First-principles data

AlB2-type TiB2 in P6/mmm, Sr substituting for Ti, 1 in 8 / r2SCAN+rVV10 / DOS near E$_F$ (about ±0.4 eV) 0.178 states/eV per atom
Nb$_2$V$_5$Mo$_5$ in C2/m, neutral antisite molybdenum on the niobium sublattice, periodic cell with 36 atoms / HSE12s / DOS near E$_F$ (about ±0.4 eV) 0.715 states/eV per atom
Y$_3$Zr$_2$N$_4$ in P-3m1, neutral vacancy on the nitrogen sublattice (site 2 of 2), periodic cell with 36 atoms / r2SCAN+SOC / DOS near E$_F$ (about ±0.4 eV) 0.394 states/eV per atom
CaIr2Si in I41/amd, neutral Si vacancy, 32-atom cell / DFT (PBEsol) / DOS near E$_F$ (about ±0.4 eV) 0.566 states/eV per atom